Calculated properties

## Y2PdGe (P21/m)
MACE-MPA-0 (machine-learned potential) results
bulk elastic modulus: 75 GPa